First-principles data

- SiI$_2$OH_ads → SiI$_2$_ads + OH_ads step on the Ru/Si-terminated surface of CsCl-type RuSi(110): optB88-vdW//rev-vdW-DF2 (remark: the same calculation in rev-vdW-DF2 missed its lab check) E$_a$ from the adsorbed reactant 1.10 eV
- a free-standing (001) film of 6 cation layers cut from polar orthorhombic (Pca21) HfO2, polar axis c, with 1 × (O replaced by 2 Cl) on each face per 26 Å² cell, faces named by its polarization as cut: r2SCAN+rVV10 (remark: not checked against measurements; the film left that phase as it relaxed, and what it became depends on the search) interlayer spacing between cation layers 1 and 2 (numbered from the positively polarized surface) 2.384 Å, interlayer spacing between cation layers 2 and 3 (numbered from the positively polarized surface) 2.817 Å, interlayer spacing between cation layers 3 and 4 (numbered from the positively polarized surface) 2.300 Å, interlayer spacing between cation layers 4 and 5 (numbered from the positively polarized surface) 2.817 Å, interlayer spacing between cation layers 5 and 6 (numbered from the positively polarized surface) 2.374 Å
- AlH2I adsorbed on Al-terminated θ-CuAl2(001): detailed balance with unit sticking on r2SCAN+rVV10//rev-vdW-DF2 (remark: the same calculation in rev-vdW-DF2 missed its lab check on binding energies) log10 of the desorption rate constant in s⁻¹ at 200 °C -4.6, log10 of the desorption rate constant in s⁻¹ at 300 °C -0.8, log10 of the desorption rate constant in s⁻¹ at 400 °C 1.8
- amorphous InGaZnO4 of low density (5.53 g/cm³), O atom (neighbours Ga at 1.82 Å (which has 4 O), Zn at 1.98 Å (5 O), In at 2.14 Å (4 O); 2.4 Å from the defect) at an O vacancy (charge 0; the missing O was bonded to 1 In and 2 Ga; nearest metals Ga at 1.6 Å, In at 1.7 Å, Ga at 2.5 Å, Zn at 3.0 Å and Ga at 3.5 Å), 1 eV broadening, energy scale calibrated to ZnO's measured peak: r2SCAN with a full core hole (remark: such values missed their lab check; a learned potential made the glass) oxygen K-edge XAS onset (0.25 Mb cross-section threshold) 531.77 eV, normalized first moment of the O K-edge XAS spectrum over 528–548 eV 538.28 eV, O K-edge NEXAFS peak energy (sole peak) 535.1 eV
- polar Pca2₁ ZrO$_2$ containing Mg on 3.12% of cation sites together with compensating O-site vacancies on 1.56% of O sites, relaxed lattice parameters and positions (zero stress), one Zr$_{31}$MgO$_{63}$ SQS, no configurational averaging: r²SCAN (remark: not checked against measurements) direction-averaged optical permittivity 4.95
- amorphous oxide of In and Ga in the atomic ratio 3:1, O atom (bonded to 3 In and 1 Ga at 2.00 to 2.18 Å), defect-free quenched configuration #1: LAK on r2SCAN geometries (remark: such values missed their lab check; a learned potential made the glass) ¹⁷O quadrupole coupling constant (C_Q) -1.63 MHz
- hydrogen-free silicon oxycarbide glass with 9 atomic percent carbon (simulated as Si$_{42}$C$_{10}$O$_{64}$), reaction Si-O + H2O → Si-OH + H-O of one molecule with one Si-O bond, for one representative 1.61 Å Si–O bond, attacked Si coordinated by 4 O, leaving O by 2 Si, Si–O–Si angle 129°: rev-vdW-DF2 on r2SCAN+rVV10 geometries (remark: not checked against measurements; the glass is a bond-switching model) energy of the pre-reaction complex relative to the gas-phase molecule and the bare glass -0.40 eV
- amorphous multicomponent oxide with In, Ga and Zn cations in a mole ratio of 3:1:2, O atom (bonded to 3 In and 1 Zn at 1.87 to 2.59 Å), defect-free quenched configuration #1: HSE06 on r2SCAN geometries (remark: such values missed their lab check; a learned potential made the glass) ¹⁷O quadrupole coupling constant (C_Q) 4.25 MHz
- the aqueous conversion of [TeO2(OH)4]²⁻ (octahedral, singlet) to [TeO3(OH)2]²⁻ (trigonal bipyramidal, singlet), balanced by liquid water: PBE0-D3(BJ)/SMD//B3LYP-D4 with no outer waters (remark: not checked against measurements) change in standard Gibbs free energy at 25 °C 1.1 kJ mol⁻¹
- tetragonal (P42/nmc) ZrO2 with Nb on 12.5% of the cation sites and compensating vacancies on 3.12% of the cation sites, stress-free, one quasi-random Zr27Nb4O64 cell: r²SCAN (remark: not checked against measurements) smallest pseudocubic lattice constant 5.071 Å, intermediate pseudocubic lattice parameter 5.087 Å, length of the longest pseudocubic cell edge 5.255 Å
- formation of Nb* and cyclo[CCHCHCHCH]* from Nb(cyclo[CCHCHCHCH])* on the NbSi$_2$(10$\bar{1}$2) surface terminated by Si atoms: RPBE//rev-vdW-DF2 (remark: the surface itself rearranges; a much lower path may exist; DFT didn't follow the whole path; the saddle is mainly another motion than the bond's breaking) E$_a$ from the adsorbed reactant 2.91 eV
- elemental tantalum (Ta) (Im$\bar{3}$m), dissolved Ag: r²SCAN (remark: this method missed its lab check) Q$_{int}$ (equilibrium, from the most stable site) 4.60 eV
- gaseous MoMe2, name: dimethylmolybdenum: ωB97M-V without VV10//ωB97X-D3(BJ) μ 1.56 D
- disilicon dinitride oxide (Si$_2$N$_2$O) (Cmc2$_1$), B substitutional on Si paired with a N-on-O antisite, charge +2, atom: Si with 3 N at 1.65 Å, 2.1 Å from the defect: r²SCAN (remark: the ground state's spin is unsure; the vacancy's electrons may be shared out unevenly) QTAIM atomic charge of Si in the ground state 2.95 e, change in Si Bader charge relative to the perfect crystal -0.18 e
- CsCl-type rhodium aluminide: RPBE relaxed volume difference with respect to the rev-vdW-DF2 value 3.1 %
- amorphous In-Ga-Zn oxide (In:Ga:Zn = 2:1:3), Zn atom (bonded to 4 O at 1.87 to 2.16 Å), defect-free, quenched sample 1: r2SCAN with semicore states (remark: such values missed their lab check; a learned potential made the glass) QCC C_Q for Zn-67 -34.9 MHz
- gas-phase reaction BiI$_3$⁻ → BiI$_2$ + I⁻: ωB97M-V//ωB97X-D3(BJ) (remark: not checked against measurements) fragmentation energy at 0 K 1.46 eV
- CH$_3$CH$_2$CH$_2$C* → CH$_3$CH$_2$CHC* + H* on the Si-terminated CoSi$_2$(111) surface: rev-vdW-DF2 (remark: this method missed its lab check) E$_a$ from the adsorbed reactant 0.79 eV
- gas-phase dissociative ionization e⁻ + TiCpCl2 → TiCpCl⁺ + Cl + 2 e⁻: B2GP-PLYP-D3(BJ)//ωB97X-D3(BJ) (remark: not checked against measurements) thermodynamic threshold energy at 0 K 11.21 eV
- ZrCp2 adsorbed on Si-terminated ZrSi2(021) (axes c < a < b): optB88-vdW//rev-vdW-DF2 (remark: the same calculation in rev-vdW-DF2 missed its lab check) E$_{form}$ (ref. Zr(s), CH$_4$(g), H$_2$(g)) 7.89 eV
- splitting of SiCl$_2$N(CH$_3$)$_2$* into N(CH$_3$)$_2$* and SiCl$_2$* on the TaSi$_2$(10$\bar{1}$2) surface with silicon as the outermost layer: r2SCAN+rVV10//rev-vdW-DF2 (remark: not checked against measurements) ΔE of reaction with adsorbates at infinite separation 0.33 eV
- CoSi-on-CoSi(100) thermal ALD (Co/Si-terminated starting surface, CoH(PF$_3$)$_4$ pulse then Si$_2$H$_6$ pulse), doses: 10 Pa for 2 s then 100 Pa for 10 s, with 5 s purges: a mean-field microkinetic model on rev-vdW-DF2 (worse than guessing on published processes) (remark: this model missed its lab check; growth from the precursor alone may be false; no growth of CoSi, with solid SiP favoured; that may be false, as this functional puts deposition too far uphill; not yet steady) net areal density of Co atoms added per cycle at 300 °C 0.00 atoms/nm², net areal density of Si atoms added per cycle at 300 °C 0.00 atoms/nm², net areal density of Co atoms added per cycle at 400 °C 0.00 atoms/nm², net areal density of Si atoms added per cycle at 400 °C 0.0080 atoms/nm²
- the gas-phase dissociative ionization e⁻ + InMeCl2 → InCl2⁺ + CH3 + 2 e⁻: PBE0-D3(BJ)//ωB97X-D3(BJ) (remark: not checked against measurements) thermodynamic threshold energy at 0 K 10.71 eV
- SiO$_2$/Si(001) stack, mean line of the regular Si atoms inside the amorphous SiO2 in a stack: PBEsol ΔSCF on HSE06 geometries (remark: one small model of the interface; includes this model's interface dipole) Si 2p core-level binding energy referenced to the VBM of silicon and calibrated against one experimental peak 103.43 eV
- Mg-Si co-doped wurtzite AlN with 4.17% Mg and 4.17% Si on the cation sites, relaxed lattice parameters and positions (zero stress), one Al$_{44}$Mg$_2$Si$_2$N$_{48}$ SQS, no configurational averaging: r2SCAN+rVV10 average QTAIM atomic charge of Al 2.50 e, average QTAIM atomic charge of Mg 1.69 e, average QTAIM atomic charge of Si 3.15 e, average QTAIM atomic charge of N -2.49 e
- pair of neutral Ga and Y atoms in vacuum, lowest-energy state found, classical scattering from the repulsive branch, as a function of c.m. collision energy: scalar-relativistic CCSD(T) (remark: not checked against measurements) cross section for momentum transfer at an energy of 100 eV 4.29 Å², cross section for momentum transfer at an energy of 300 eV 2.60 Å², cross section for momentum transfer at an energy of 1000 eV 1.42 Å², cross section for momentum transfer at an energy of 3000 eV 0.753 Å²
- tBuCOOH adsorbed on amorphous SiO2 with 2.1 OSiMe3 and 2.1 OH per nm², molecular adsorption, coverage 0.69 nm⁻²: r2SCAN+rVV10 (remark: not checked against measurements; distant slab atoms move, so it may depend on the cell's size; one small patch, and a learned potential made the glass; the surface is metastable, as it has a lower form; at best metastable, as a reacted form is lower in r2SCAN+rVV10) ΔE$_{ads}$ (negative means binding) -0.86 eV
- Si(001)-(2×1):Cl, reaction PH3(g) + Cl* → PH2* + HCl(g) (exchange with a surface group; the two bonds swap partners) at a surface Ge atom next to Ge, surface cell area 2.36 nm²: RPBE//r2SCAN+rVV10 (remark: not checked against measurements) activation energy with respect to the adsorbed reactant 1.42 eV, ΔE‡ measured from the infinitely separated reactants 1.48 eV, reverse activation barrier with an intermediate as starting state 0.13 eV
- monolayer WS$_2$ on monolayer MoS$_2$ in the antiparallel AbA CbC configuration, stacking listed bottom to top, anions in uppercase, strained to a common in-plane lattice constant, symmetric dual-gate doping, electronic temperature 300 K, fixed atomic positions: rev-vdW-DF2 (remark: not checked against measurements) electronic free energy relative to AbA BaB stacking with 3×10¹³ electrons per cm² 18.56 meV per unit cell
- bare TiN(100), reaction [C6H6N]* + Mo(NMe2)4 → NMe2* + [C6H6N]Mo(NMe2)3 (Mo(NMe2)4 = tetrakis(dimethylamido)molybdenum) at a full inhibitor layer of aniline (bound by aniline → C6H6N* + ½ H2; 4.5 per nm²), 1.78 nm² cell: optB88-vdW//r2SCAN+rVV10 (remark: not checked against measurements; from a constrained structure, not a true saddle) transition-state level, with the zero of energy at the separated reactants 3.65 eV
- SiH$_4$ adsorbed on the clean Cu(100) surface, molecular adsorption, coverage 0.99 nm⁻²: RPBE (remark: the same calculation in r2SCAN+rVV10 missed its lab check; at best metastable, as a reacted form is lower in r2SCAN+rVV10) ΔE$_{ads}$ (negative means binding) 0.11 eV
- amorphous multicomponent oxide with In, Ga and Zn cations in a mole ratio of 1:1:2, Zn atom (neighbours O at 1.93, 2.00 and 2.03 Å; H at 1.66 Å; nearest metal Zn at 2.57 Å; 1.66 Å from the defect) at interstitial H (charge -1; as H on metal; nearest metals Zn at 1.7 Å, Zn at 1.8 Å, Ga at 2.2 Å, Zn at 2.9 Å and Zn at 3.1 Å): LAK on r2SCAN geometries (remark: such values missed their lab check; a learned potential made the glass; usually not the lowest form at this charge; includes a lasting rearrangement of the glass) QCC C_Q for Zn-67 -18.3 MHz, asymmetry parameter of the nuclear quadrupole interaction 0.57